## tetragonal InZn₂Ca (space group P4/mmm)
PET-OMAD-S (machine-learned potential) results
formation enthalpy: -0.16 eV per atom

## trigonal AlAg₂Y₃ (space group P3̄m1)
HSE06 results
remark: doubtful: it includes the strain energy of another functional's geometry
formation enthalpy: -0.40 eV per atom

## orthorhombic AuLaSrSTe₂ (space group Cmcm)
PBEsol results
formation enthalpy: -1.38 eV per atom

## monoclinic HfO₂ (space group C2/m)
MS0 results
formation enthalpy: -3.67 eV per atom
expt.: HfO2 (monoclinic, P21/c): formation enthalpy -1144.7 kJ/mol (298 K)

## cubic AlCo₂Si₃ (space group Pn3̄m)
GAM results
formation enthalpy: -0.36 eV per atom

## orthorhombic Mo₇Ta₂W₃ (space group Immm)
PBEsol results
formation enthalpy: -0.10 eV per atom

## CaMgRh2Ge2 (space group P-3m1)
HSE06 results
formation enthalpy: -0.79 eV per atom

## TaRh (space group P4/mmm)
HSE06 results
formation enthalpy: -0.61 eV per atom

## Ti2NbAu (space group P4/mmm)
RPA@r2SCAN results
formation enthalpy: -0.24 eV per atom

## In4S4TeSe (space group Imm2)
PBEsol results
formation enthalpy: -0.48 eV per atom

## rhombohedral Pt₃Sc₂Mg₂ (space group R3̄m)
HSE06 results
remark: doubtful: it includes the strain energy of another functional's geometry
formation enthalpy: -1.13 eV per atom

## orthorhombic HgCd₂S₃ (space group Imm2)
PET-OMAD-S (machine-learned potential) results
formation enthalpy: -0.48 eV per atom

## tetragonal SnCu₂SiP₄ (space group I4̄)
MACE-MPA-0 (machine-learned potential) results
formation enthalpy: -0.08 eV per atom

## Cu2OSe (space group I-42d)
PBEsol results
formation enthalpy: -0.26 eV per atom

## tetragonal CoCu₂I₄ (space group I4̄2m)
LDA results
remark: doubtful: it includes the strain energy of another functional's geometry
formation enthalpy: -0.35 eV per atom

## tetragonal ZnPt₆Mo (space group P4/mmm)
AM05 results
remark: doubtful: it includes the strain energy of another functional's geometry
formation enthalpy: -0.35 eV per atom

## cubic Cs₄I₃F (space group Pm3̄m)
PBEsol results
formation enthalpy: -1.81 eV per atom

## cubic Sc₄AsN₃ (space group Pm3̄m)
PBEsol results
formation enthalpy: -1.43 eV per atom

## cubic ZrMgF₆
PBEsol results
formation enthalpy: -3.69 eV per atom

## monoclinic SnPb₂MgSe₂S₂ (space group P2/m)
vdW-DF3-opt1 results
formation enthalpy: -0.75 eV per atom

## rhombohedral Li₄SSe (space group R3̄m)
PBEsol results
formation enthalpy: -1.31 eV per atom

## GaB3N2Sb2 (space group Imm2)
SOGGA results
remark: doubtful: it includes the strain energy of another functional's geometry
formation enthalpy: 0.43 eV per atom

## tetragonal Au₃RhTa₄ (space group I4/mmm)
SCAN results
remark: doubtful: it includes the strain energy of another functional's geometry
formation enthalpy: -0.28 eV per atom

## hexagonal CdP₂ (space group P6₃/mmc)
r2SCAN results
formation enthalpy: 0.10 eV per atom